Calculated properties

We ran PBEsol on B2CPt2Y (No. 139) and found that its formation energy per atom is -0.65 eV per atom.
When C3Ti4 (No. 139) is calculated with HSE06, the theoretical band-gap energy is 0.00 eV.
We ran r²SCAN on YZn4Ag (F-43m) (on the lattice of YPd4Ag) and found that its electronic DOS in a window of about ±0.2 eV centered on the Fermi energy is 0.491 states/eV per atom, its Drude plasma energy ħω_p averaged over directions is 5.433 eV and its orientation-averaged ρλ product is 11.43 10⁻¹⁶ Ω m².
When NiSiY (No. 129) is calculated with PBEsol, the single-crystal elastic constant C33 is 155.4 GPa, the single-crystal elastic constant C44 is 55.50 GPa, the Poisson's ratio (Hill) is 0.273, the polycrystalline longitudinal sound velocity is 5.656 km/s, the isotropic aggregate VS is 3.159 km/s and the θD^el is 405.3 K.
We ran r²SCAN on BaFeO6Ru (No. 149) and found that its net magnetic moment μ is 0.67 μB per atom.
We ran optPBE-vdW on MoNbSSe3 (No. 156) and found that its atomic volume is 21.6 Å^3/atom.
We ran MACE-MPA-0+D3(BJ) (machine-learned potential) on K2SiGeH6 (Pm) and found that its formation energy per atom is -0.22 eV per atom.
When AsSn (No. 194) is calculated with LDA, the atomic volume is 23.2 Å^3/atom.
When rock-salt PbSe (-0.5% (110) biaxial strain) is calculated with vdW-DF-cx (remark: without LO-TO splitting), the highest Γ-point phonon frequency is 63 cm-1. Experiment gives unstrained PbSe (NaCl type, Fm-3m) a zone-centre TO phonon of 44 cm⁻¹ (77 K).
When AlCuRu2 (No. 47) is calculated with PBEsol, the lowest zone-center optical phonon frequency (negative if imaginary) is 158.3 cm-1.
We ran r²SCAN on Ta2NiAu (P4mm) and found that its product of resistivity and electron mean free path in the ab plane is 13.35 10⁻¹⁶ Ω m² and its ρ × λ parallel to the c axis is 27.30 10⁻¹⁶ Ω m².
When Ag2CdSSnTe3 (No. 8) (uniaxial [010] strain of -3%) is calculated with HSE06, the theoretical direct band gap is 0.421 eV.
We ran r²SCAN on ordered Rb0.8K0.2H (No. 166) (remark: doubtful) and found that its electron band mass is 0.50 m₀.
We ran MACE-MPA-0 (machine-learned potential) on NbVW2 (Cmmm) and found that its lowest zone-center optical phonon frequency (negative if imaginary) is 88.56 cm-1.
When Cu2InRh (No. 123) is calculated with PBEsol, the single-crystal elastic constant C13 is 125.9 GPa, the single-crystal elastic constant C33 is 217.2 GPa, the single-crystal elastic constant C44 is 86.52 GPa, the Drude plasma energy ħω_p averaged over directions is 4.722 eV, the Drude ħω_p (ab-plane component) is 5.157 eV and the intraband plasma energy for polarisation parallel to the c axis is 3.700 eV.
When F6LiOs (No. 148) is calculated with DD-PBE0, the maximum spin magnetic moment on a single atom is 1.808 μB.
We ran TASK on GeTe2 (No. 43) and found that its theoretical band-gap energy is 1.31 eV. When GeTe2 (phase not stated) is measured, the optical gap is 0.84 eV (film, annealed at 80 °C, partly crystallised, Tauc plot).
We ran rVV10 on H2OSn2 (No. 12) and found that its lowest zone-center optical phonon frequency (negative if imaginary) is 43.90 cm-1.
We ran r²SCAN on K2ScSbTe3S (Pm) (-2.4% uniaxial strain along [001]) (remark: without LO-TO splitting) and found that its highest Γ-point phonon frequency is 245 cm-1.
We ran PBEsol+SOC on MgMn3STe3 (No. 38) (remark: not the ground state) and found that its net magnetic moment μ is 1.87 μB per atom.
We ran HSE06+D3 on TiP2O6F2 (P-3m1) and found that its a is 5.217 angstrom, its ρ_calc is 2.855 g/cc, its nearest-neighbor distance averaged over all atoms is 1.546 angstrom, its smallest first-neighbour distance of phosphorus is 1.500 angstrom and its distance from P to its farthest first-shell neighbor is 1.542 angstrom.
We ran WC on Pt3CuAl2 (P3m1) (on the lattice of Ag3CuAl2) and found that its electronic DOS in a window of about ±0.2 eV centered on the Fermi energy is 0.524 states/eV per atom.
When Al2CaGa2LiZn4 (No. 21) is calculated with r²SCAN, the formation energy per atom is -0.20 eV per atom.
We ran r²SCAN on Cs2TlVSe4 (I-42m) (-2.25% uniaxial strain along [110]) and found that its atomic volume is 36.0 Å^3/atom.
We ran PBEsol on As2BeIn2P2Sn (No. 5) (at 2 GPa) (remark: without LO-TO splitting) and found that its highest Γ-point phonon frequency is 571 cm-1.
When MnPt2Ti (No. 139) is calculated with LDA, the electronic DOS in a window of about ±0.4 eV centered on the Fermi energy is 0.836 states/eV per atom, the spin polarization near EF is -34.42 % and the maximum spin magnetic moment on a single atom is 3.150 μB.
When As2Ga4InP3 (No. 160) (ε = +1.5% along [11-20], all other strain components zero) is calculated with LDA, the theoretical direct band gap is 0.508 eV.
We ran HSE06+D3(BJ) on S2Se2SnTa (No. 156) and found that its atomic volume is 20.9 Å^3/atom.
We ran PET-OMat-S (machine-learned potential) on FeTa2V2W (No. 99) and found that its atomic volume is 15.0 Å^3/atom.
We ran PBE0 on Mg6SeTe5 (No. 146) (+3% (10-10) biaxial strain) and found that its atomic volume is 33.5 Å^3/atom.
We ran r²SCAN+D4 on Cu2O4Sr (No. 53) (at the lattice parameters of CaCu2O4) and found that its theoretical band-gap energy is 0.95 eV.
When FrNbS4Tl2 (No. 121) (uniaxial [110] strain of -1.6%) is calculated with r²SCAN+D3(BJ)-ATM, the average electronic part of the relative permittivity is 5.045 and the directionally averaged long-wavelength refractive index is 2.246.